DFT results

Cu$_2$NiPbS$_4$ (space group I$\bar{4}$) was studied in SevenNet-0 (machine-learned potential), where its bulk modulus B$_0$ equals 61 GPa.